According to DFT-HSE06, the (1 0 0) surface plane of Ru2ScKO6 [Imm2] (slab thickness = 8.4 Å) (remark: doubtful) has a computed VBM–CBM gap of 0.78 eV.
At the DFT-PBEsol level, a neutral missing C atom (v_C) in HfSrB2C2 [P-3m1] (24-atom simulation cell, with respect to the elemental phases) shows a defect formation energy of 3.10 eV.